Computed values

amorphous InGaO_x (In/Ga = 1/5), O atom (bonded to 2 In and 1 Ga; 3.76 Å from the defect) at interstitial H (charge +1; as a hydroxyl; nearest metals Ga at 2.4 Å, Ga at 2.5 Å, Ga at 2.6 Å, In at 2.8 Å and Ga at 2.8 Å) by LAK on r2SCAN geometries (remark: such values missed their lab check; a learned potential made the glass) → C_Q(¹⁷O) 5.17 MHz
amorphous InZnO_x (In/Zn = 1/3), O atom (bonded to 4 Zn; 3.46 Å from the defect) at interstitial H (charge -1; as H on metal; nearest metals Zn at 1.6 Å, In at 1.9 Å, Zn at 2.4 Å, Zn at 3.1 Å and Zn at 3.4 Å) by LAK on r2SCAN geometries (remark: such values missed their lab check; a learned potential made the glass; usually not the lowest form at this charge) → C_Q(¹⁷O) 1.41 MHz
amorphous GaZnO_x (Ga/Zn = 1/5), O atom (bonded to 1 Ga and 3 Zn; 3.53 Å from the defect) at interstitial H (charge -1; as a hydroxyl; nearest metals Zn at 2.3 Å, Zn at 2.3 Å, Zn at 2.4 Å, Zn at 2.6 Å and Zn at 2.9 Å) by LAK on r2SCAN geometries (remark: such values missed their lab check; a learned potential made the glass; it may ionize in a larger cell; metals trap two of the electrons, and in HSE06 such forms are almost never as stable as charge +1; includes a lasting rearrangement of the glass) → C_Q(¹⁷O) -1.25 MHz
a-InGaZnO (In:Ga:Zn = 5:1:6), O atom (bonded to 3 In; 3.08 Å from the defect) at an O vacancy (charge 0; the missing O was bonded to 2 In and 2 Zn; nearest metals In at 1.7 Å, Zn at 1.7 Å, In at 2.4 Å, Zn at 2.7 Å and Zn at 3.1 Å) by LAK on r2SCAN geometries (remark: such values missed their lab check; a learned potential made the glass) → C_Q(¹⁷O) 4.12 MHz
amorphous GaZnO_x (Ga/Zn = 1/2), O atom (bonded to 4 Zn; 2.92 Å from the defect) at an O vacancy holding one H (charge +1; as H on metal; the missing O was bonded to 1 Ga and 3 Zn; nearest metals Zn at 1.8 Å, Zn at 1.9 Å, Zn at 2.8 Å, Ga at 3.0 Å and Zn at 3.2 Å) by HSE06 on r2SCAN geometries (remark: such values missed their lab check; a learned potential made the glass; includes a lasting rearrangement of the glass) → C_Q(¹⁷O) 1.86 MHz
a-InGaZnO (In:Ga:Zn = 3:1:1), O atom (bonded to 2 In and 1 Zn; 3.44 Å from the defect) at an O vacancy (charge +2; the missing O was bonded to 2 In and 1 Ga; nearest metals Ga at 1.8 Å, In at 2.0 Å, In at 2.5 Å, In at 3.4 Å and Zn at 3.5 Å) by LAK on r2SCAN geometries (remark: such values missed their lab check; a learned potential made the glass; includes a lasting rearrangement of the glass; the sign means little, as η is near 1) → C_Q(¹⁷O) -4.35 MHz
amorphous InZnO_x (In/Zn = 5/1), O atom (bonded to 3 In at 2.05 to 2.07 Å), defect-free, quenched sample 6 by DFT (r2SCAN) (remark: such values missed their lab check; a learned potential made the glass) → C_Q(¹⁷O) 5.11 MHz, quadrupole asymmetry parameter η 0.29
amorphous GaZnO_x (Ga/Zn = 5/1), O atom (bonded to 2 Ga and 1 Zn; to 3 Ga without the defect; 2.73 Å from the defect) at an O vacancy (charge +2; the missing O was bonded to 3 Ga; nearest metals Ga at 2.1 Å, Ga at 2.6 Å, Ga at 2.7 Å, Ga at 2.9 Å and Ga at 3.8 Å) by LAK on r2SCAN geometries (remark: such values missed their lab check; a learned potential made the glass; includes a lasting rearrangement of the glass) → C_Q(¹⁷O) -5.44 MHz
amorphous GaZnO_x (Ga/Zn = 2/1), O atom (bonded to 1 Ga and 3 Zn; 2.44 Å from the defect) at an O vacancy holding two H (charge +2; as one H on metal and a hydroxyl; the missing O was bonded to 2 Ga and 1 Zn; nearest metals Ga at 1.7 Å, Zn at 2.0 Å, Ga at 2.5 Å, Zn at 2.9 Å and Ga at 3.1 Å) by LAK on r2SCAN geometries (remark: such values missed their lab check; a learned potential made the glass; includes a lasting rearrangement of the glass) → C_Q(¹⁷O) 3.22 MHz
amorphous InZnO_x (In/Zn = 1/5), O atom (bonded to 1 In and 3 Zn at 1.98 to 2.13 Å) (the higher in coupling of 2 such), defect-free, quenched sample 6 by HSE06 on r2SCAN geometries (remark: such values missed their lab check; a learned potential made the glass) → C_Q(¹⁷O) 3.38 MHz
amorphous InGaZnO4 of low density (4.75 g/cm³), O atom (neighbours Zn at 1.89 Å (which has 3 O), Zn at 1.96 Å (4 O), Zn at 2.00 Å (4 O), Zn at 2.04 Å (4 O); 2.74 Å from the defect) at an O vacancy (charge +2; the missing O was bonded to 1 In and 3 Zn; nearest metals Zn at 2.0 Å, Zn at 2.5 Å, In at 2.5 Å, Zn at 2.9 Å and Zn at 3.2 Å) by LAK on r2SCAN geometries (remark: such values missed their lab check; a learned potential made the glass) → C_Q(¹⁷O) 2.24 MHz, quadrupole asymmetry parameter η 0.57
amorphous InZnO_x (In/Zn = 1/2), O atom (bonded to 2 In and 1 Zn; to 3 In and 2 Zn without the defect; 3.47 Å from the defect) at an O vacancy holding one H (charge +1; as H on metal; the missing O was bonded to 3 In and 2 Zn; nearest metals Zn at 1.9 Å, In at 2.1 Å, In at 2.5 Å, In at 2.7 Å and Zn at 2.7 Å) by LAK on r2SCAN geometries (remark: such values missed their lab check; a learned potential made the glass) → C_Q(¹⁷O) 2.32 MHz
a-InGaZnO (In:Ga:Zn = 2:1:3), O atom (bonded to 2 In and 1 Zn at 1.96 to 2.15 Å), defect-free, quenched sample 7 by HSE06 on r2SCAN geometries (remark: such values missed their lab check; a learned potential made the glass) → C_Q(¹⁷O) 3.86 MHz
amorphous GaZnO_x (Ga/Zn = 1/1), O atom (bonded to 2 Ga and 1 Zn; 3.21 Å from the defect) at interstitial H (charge -1; as a hydroxyl; nearest metals Ga at 2.4 Å, Ga at 2.6 Å, Zn at 2.7 Å, Ga at 2.8 Å and Ga at 2.8 Å) by LAK on r2SCAN geometries (remark: such values missed their lab check; a learned potential made the glass; metals trap two of the electrons) → C_Q(¹⁷O) 5.46 MHz
amorphous In-Ga oxide (In:Ga = 1:1), O atom (bonded to 2 In and 1 Ga; to 2 In and 2 Ga without the defect; 1.82 Å from the defect) at an O vacancy with one H 3.0 Å away (charge +1; as H on metal; the missing O was bonded to 2 In and 2 Ga; the metals nearest to the vacant site are In at 2.2 Å, Ga at 2.4 Å, Ga at 2.4 Å, In at 2.8 Å and Ga at 3.4 Å) by LAK on r2SCAN geometries (remark: such values missed their lab check; a learned potential made the glass) → C_Q(¹⁷O) 5.25 MHz
amorphous form of In2O3, O atom (bonded to 3 In; 1.58 Å from the defect) at interstitial H (charge -1; as a hydroxyl; nearest metals In at 2.4 Å, In at 2.5 Å, In at 2.7 Å, In at 2.9 Å and In at 2.9 Å) by DFT (r2SCAN) (remark: such values missed their lab check; a learned potential made the glass; it may ionize in a larger cell; metals trap two of the electrons, and in HSE06 such forms are almost never as stable as charge +1; includes a lasting rearrangement of the glass) → C_Q(¹⁷O) 3.83 MHz, quadrupole asymmetry parameter η 0.60